Computed values

[r2SCAN+rVV10] OH-terminated amorphous HfO₂ (6.7 OH nm⁻²), reaction O-H* + HfCp2Me2 → O-Hf(C5H5)2Me* + CH4 (HfCp2Me2 = bis(cyclopentadienyl)dimethylhafnium) at a full inhibitor layer of bis(dimethylamino)dimethylsilane (bound by SiMe2(NMe2)2 + H* → SiC4H12N* + C2H7N; 1.7 per nm²), 1.19 nm² surface unit cell (remark: one patch of a glass that a learned potential made): qB(reacting O, TS) from Bader charge analysis = -1.31 e, qB(reacting H, TS) from Bader charge analysis = 0.54 e, qB(reacting Hf, TS) from Bader charge analysis = 2.24 e, qB(reacting C, TS) from Bader charge analysis = -0.45 e
[r2SCAN+rVV10] amorphous Al2O3 with 7.2 OH per nm², reaction SiMe2(C2H4CF3)(NMe2) → SiMe2(C2H4CF3)* + NMe2* (SiMe2(C2H4CF3)(NMe2) = (dimethylamino)dimethyl(3,3,3-trifluoropropyl)silane), 1.11 nm² cell (remark: crowded by its periodic images; one patch of a glass that a learned potential made; other bonds change too; the slab has a lower form): qB(reacting O, TS) from Bader charge analysis = -1.56 e, qB(reacting Al, TS) from Bader charge analysis = 2.58 e, qB(reacting Si, TS) from Bader charge analysis = 2.95 e, qB(reacting N, TS) from Bader charge analysis = -1.38 e
[r2SCAN+rVV10] amorphous SiO₂ with a surface OH concentration of 4.1 per nm², reaction O-H* + Si(nPr)Cl3 → O-SiCl3* + C3H8 (first ligand exchange), surface cell area 1.45 nm² (remark: one patch of a glass that a learned potential made): net charge of the reacting O atom from Bader analysis of the transition state = -1.57 e, net charge of the reacting H atom from Bader analysis of the transition state = 0.55 e, net charge of the reacting Si atom from Bader analysis of the transition state = 3.02 e, net charge of the reacting C atom from Bader analysis of the transition state = -0.67 e
[r2SCAN+rVV10] OH-terminated amorphous TiO₂ (4.1 OH nm⁻²), reaction MoCl5 → MoCl4* + Cl* at a full inhibitor layer of aniline (bound by aniline + OH* → C6H6N* + H2O; 2.7 per nm²), less one molecule per cell,, 1.46 nm² surface unit cell (remark: one patch of a glass that a learned potential made): qB(reacting O, TS) from Bader charge analysis = -1.16 e, qB(reacting Ti, TS) from Bader charge analysis = 2.26 e, qB(reacting Mo, TS) from Bader charge analysis = 2.07 e, qB(reacting Cl, TS) from Bader charge analysis = -0.53 e
[r2SCAN+rVV10] hydroxylated (-111) surface of monoclinic ZrO₂, bearing 4.5 bridging OH groups per square nanometre, reaction O-H* + TiCl4 → O-TiCl3* + HCl (first ligand exchange), surface cell area 1.33 nm²: net charge of the reacting O atom from Bader analysis of the transition state = -1.19 e, net charge of the reacting H atom from Bader analysis of the transition state = 0.60 e, net charge of the reacting Ti atom from Bader analysis of the transition state = 2.17 e, net charge of the reacting Cl atom from Bader analysis of the transition state = -0.68 e
[r2SCAN+rVV10] OH-terminated amorphous Ta₂O₅ (4.7 OH nm⁻²), reaction O-H* + HfCp2Me2 → O-Hf(C5H5)2Me* + CH4 (HfCp2Me2 = bis(cyclopentadienyl)dimethylhafnium), 1.27 nm² surface unit cell (remark: one patch of a glass that a learned potential made; the saddle covers only part of the step; the slab has a lower form): qB(reacting O, TS) from Bader charge analysis = -1.14 e, qB(reacting H, TS) from Bader charge analysis = 0.49 e, qB(reacting Hf, TS) from Bader charge analysis = 2.17 e, qB(reacting C, TS) from Bader charge analysis = -0.50 e
[r2SCAN+rVV10] amorphous WO₃ surface bearing 4.1 OH groups per square nanometer, a model of the native oxide on W metal, reaction Ru(tmm)(CO)3 → Ru(tmm)(CO)2* + CO (Ru(tmm)(CO)3 = tricarbonyl(trimethylenemethane)ruthenium) at a full inhibitor layer of butylphosphonic acid (bound by BuPO3H2 + OH* → PC4H10O3* + H2O; 1.4 per nm²), less one molecule per cell,, 1.46 nm² surface unit cell (remark: an unconfirmed saddle; one patch of a glass that a learned potential made): qB(reacting O, TS) from Bader charge analysis = -1.19 e, qB(reacting Ru, TS) from Bader charge analysis = 0.86 e, qB(reacting C, TS) from Bader charge analysis = 1.07 e
[r2SCAN+rVV10] OH-terminated 4H-SiC(0001) (one OH per surface Si atom), reaction O-H* + HfCl4 → O-HfCl3* + HCl, 0.98 nm² surface unit cell (remark: an unconfirmed saddle; on the hexagonally stacked one of this polytype's two terraces): qB(reacting O, TS) from Bader charge analysis = -1.49 e, qB(reacting H, TS) from Bader charge analysis = 0.58 e, qB(reacting Hf, TS) from Bader charge analysis = 2.58 e, qB(reacting Cl, TS) from Bader charge analysis = -0.66 e
[r2SCAN+rVV10] Cu₂O(100) with a bridging OH density of 5.6 nm⁻², as a model of the native oxide on Cu, reaction O-H* + Ru(tmm)(CO)3 → O-Ru(CO)3(tmm·H)* (Ru(tmm)(CO)3 = tricarbonyl(trimethylenemethane)ruthenium) at a full inhibitor layer of acetic acid (bound by AcOH + OH* → C2H3O2* + H2O; 5.6 per nm²), less one molecule per cell,, 1.43 nm² surface unit cell (remark: other bonds change too): qB(reacting O, TS) from Bader charge analysis = -1.04 e, qB(reacting H, TS) from Bader charge analysis = 0.42 e, qB(reacting Ru, TS) from Bader charge analysis = 0.91 e, qB(reacting C, TS) from Bader charge analysis = -0.29 e
[r2SCAN+rVV10] model Ru native oxide: disordered RuO₂ overlayer on Ru(0001), 3.8 OH per nm², reaction [C2H3O2]* + Ru(tmm)(CO)3 → [C2H3O2]Ru(tmm)(CO)2* + CO (Ru(tmm)(CO)3 = tricarbonyl(trimethylenemethane)ruthenium) at a full inhibitor layer of acetic acid (bound by AcOH + OH* → C2H3O2* + H2O; 3.8 per nm²), 1.57 nm² surface unit cell (remark: an unconfirmed saddle; one patch of a glass that a learned potential made): qB(reacting O, TS) from Bader charge analysis = -1.22 e, qB(reacting Ru, TS) from Bader charge analysis = 0.91 e, qB(reacting C, TS) from Bader charge analysis = 1.17 e
[r2SCAN+rVV10] β-Si3N4(0001) with 6.0 OH and 6.0 NH per nm², reaction O-H* + MoO2Cl2 → O-MoO2Cl* + HCl at a full inhibitor layer of bis(dimethylamino)dimethylsilane (bound by SiMe2(NMe2)2 + H* → SiC4H12N* + C2H7N; 2.0 per nm²), less one molecule per cell,, 1.50 nm² cell (remark: the slab has a lower form): qB(reacting O, TS) from Bader charge analysis = -1.39 e, qB(reacting H, TS) from Bader charge analysis = 0.51 e, qB(reacting Mo, TS) from Bader charge analysis = 2.56 e, qB(reacting Cl, TS) from Bader charge analysis = -0.58 e
[r2SCAN+rVV10] bare Mo(110), reaction [O]* + Mo(CO)6 → [O]Mo(CO)5* + CO at a full inhibitor layer of butanoic acid (bound by nPrCOOH → C4H7O* + O* + ½ H2; 3.9 per nm²), 1.54 nm² cell (remark: an unconfirmed saddle): qB(reacting O, TS) from Bader charge analysis = -1.16 e, qB(reacting Mo, TS) from Bader charge analysis = 1.56 e, qB(reacting C, TS) from Bader charge analysis = 1.13 e